Simulation summary

With PBE+D3(BJ), we obtain for arsenic pentafluoride (AsF5) in I4/m, no. 87 (biaxially strained by +0.8% in the (001) plane) a c of 3.854 Å, a ρ of 3.375 g/cc, a nearest-neighbor distance averaged over all atoms of 1.762 Å, a shortest As nearest-neighbour distance of 1.729 Å, a longest As–neighbour distance in the first coordination sphere of 1.927 Å and a strain perpendicular to the (001) plane of -0.049 %.
With DFT-PBE, we obtain for defect chalcopyrite CdAl2Te4 in I-4 (-1% uniaxial strain along [100]) a c of 11.99 Å, a ρ of 4.788 g/cc, a nearest-neighbor distance averaged over all atoms of 2.689 Å, a shortest Cd nearest-neighbour distance of 2.870 Å, a longest Cd–neighbour distance in the first coordination sphere of 2.870 Å and an average transverse strain of 0.293 %. In experiments on unstrained CdAl2Te4 (defect chalcopyrite (uncertain), I-4), a = 6.011, c = 12.21 Å (298 K). In experiments on unstrained CdAl2Te4 (defect chalcopyrite, I-4), the density is 5.1 g/cm³ (structure uncertain).
With DFT-PBEsol, we obtain for Ni6BSi2 in P-62m, no. 189 (biaxially strained by +0.8% in the (10-10) plane) a c of 2.836 Å, a ρ of 7.673 g/cc, a nearest-neighbor distance averaged over all atoms of 2.212 Å, a shortest Si nearest-neighbour distance of 2.325 Å, a longest Si–neighbour distance in the first coordination sphere of 2.367 Å and a strain perpendicular to the (10-10) plane of -0.848 %. In the lab, unstrained Ni6BSi2 (Fe2P type (C22), P-62m) shows a = 6.105, c = 2.875 Å.
With DFT-PBEsol, we obtain for Sr3HfTiO7 in I4mm, no. 107 (+1.2% [100] uniaxial strain) a c of 20.38 Å, a ρ of 6.041 g/cc, a nearest-neighbor distance averaged over all atoms of 2.123 Å, a shortest Ti nearest-neighbour distance of 1.911 Å, a longest Ti–neighbour distance in the first coordination sphere of 2.028 Å and an average transverse strain of -0.235 %.